According to r2SCAN+SOC, the (100) surface of Pd3Se (Cmcm) (7.7 Å film) has a density of electronic states g(E) within roughly 0.2 eV on either side of the Fermi level of 0.523 states/eV per atom.
According to DFT (r2SCAN), V<sub>Ga</sub><sup>×</sup> (next to 3 Pt) in Ga<sub>2</sub>PdPtZr<sub>2</sub> (P-6m2) (36-atom cell, from the pure elements) has a defect formation enthalpy ΔH<sub>f</sub> of 2.5 eV.
According to DFT (PBEsol), AlP3 (R-3m) has a stiffness matrix element C33 of 111.9 GPa, a stiffness matrix element C44 of 29.87 GPa, a Poisson's ratio (Hill) of 0.277, a polycrystalline longitudinal elastic wave velocity v<sub>l</sub> of 6.702 km s⁻¹, a polycrystalline shear wave velocity of 3.720 km s⁻¹ and a Debye temperature Θ<sub>D</sub> from the average sound velocity of 484.3 K.
At the HISS level, the (010) surface of NiAu5In4 (C2/m) (8.0 Å film) shows a theoretical band gap E<sub>g</sub> of 0.0 eV.
According to DFT-LDA, the (10-11) surface of NiCu2 (P-3m1) (10.2 Å film) has a theoretical band gap E<sub>g</sub> of 0.0 eV.
According to DFT (r2SCAN), Co<sub>3</sub>NiTaZr (R3m) (remark: doubtful) has a volume of 13 Å³ per atom.
According to hybrid DFT (HSE06), a CoCu<sub>2</sub>Ni<sub>3</sub>(100) slab (Pmn2<sub>1</sub>) (7.4 Å film) (remark: doubtful: it includes the strain energy of another functional's geometry) has a surface formation energy of 1.8 J/m^2.
At the DFT-LDA level, As<sub>Cu</sub> (site 1 of 2) in permingeatite (Cu<sub>3</sub>SbSe<sub>4</sub>) (1 in 12) (remark: doubtful: it includes the strain energy of another functional's geometry) shows a substitution energy of 1.1 eV.
At the WC level, Au<sub>Ca</sub> in CaO (1 in 16) shows a total spin magnetic moment of the cell of 1 μ_B and a largest atomic spin magnetic moment of 0.403 μ_B.
According to DFT (r2SCAN), Ge<sub>4</sub>Ti<sub>3</sub>Zr<sub>2</sub> (P2<sub>1</sub>/c) has an enthalpy of formation of -0.9 eV atom⁻¹.
According to r2SCAN+D3(BJ), Sb<sub>2</sub>Se<sub>2</sub>SnTe<sub>3</sub> (P1) has a m<sub>e</sub>* of 0.63 mₑ.
At the hybrid DFT (HSE06) level, an IrMgO<sub>6</sub>Sr(11-20) slab (P312) (10.4 Å film) shows an electron affinity χ of 5.4 eV.
At the hybrid DFT (HSE06) level, the (110) surface of Hf3TiIn (Cmcm) (8.1 Å film) shows a density of electronic states g(E) within roughly 0.2 eV on either side of the Fermi level of 0.895 states/eV per atom.
According to DFT-LDA, Zr<sub>La</sub> in Ge<sub>2</sub>InLa<sub>2</sub> (P4/mbm) (25% Zr) has a density of electronic states g(E) within roughly 0.4 eV on either side of the Fermi level of 0.433 states/eV per atom.
According to LAK, Al<sub>2</sub>SSe<sub>2</sub> (Cm) has a volume of 25 Å³ per atom.
According to DFT-LDA, an In<sub>3</sub>Rh<sub>2</sub>(0001) slab (P-3m1) (16.4 Å film) has a density of electronic states g(E) within roughly 0.2 eV on either side of the Fermi level of 0.519 states/eV per atom.
At the r2SCAN+D3(BJ) level, a neutral Te-on-Se antisite (site 4 of 7) in W3MoSe7Te (Pm) (24-atom cell) shows an avg. 1NN radial relaxation around the defect (+ outward, − inward) of 0.035 Å and a maximum change in position of a host atom of 0.038 Å.
According to hybrid DFT (HSE06), an Ag<sub>3</sub>AlLa(100) slab (I4mm) (4.3 Å film) has a work function Φ of 3.6 eV.
According to HSEsol, the (110) surface of Hf2TaIr (P4/mmm) (4.6 Å film) has a density of electronic states g(E) within roughly 0.2 eV on either side of the Fermi level of 0.570 states/eV per atom.
At the DFT (r2SCAN) level, a HfLa<sub>2</sub>Pt<sub>2</sub>Zr(001) slab (Ibam) (7.0 Å film) shows a work function Φ of 3.1 eV.
At the r2SCAN+D3(BJ) level, a neutral B-on-N antisite (site 1 of 3) in B5N3PAs (Imm2) (50-atom cell) shows a theoretical widest band gap in the vicinity of the Fermi level of 0.445 eV and a theoretical energy separation between the highest filled and lowest empty states of 0.000 eV.
At the DFT-LDA level, Mg4GaSn5 (P4/mmm) (remark: doubtful: it includes the strain energy of another functional's geometry) shows an enthalpy of formation of 0.0 eV atom⁻¹.
At the MGGAC level, a CaPZr(100) slab (P4/nmm) (10.3 Å film) shows a theoretical band gap E<sub>g</sub> of 0.0 eV.
According to BEEF-vdW, Cr3Si-type Mo<sub>3</sub>Sn has a density of electronic states g(E) within roughly 0.4 eV on either side of the Fermi level of 0.596 states/eV per atom.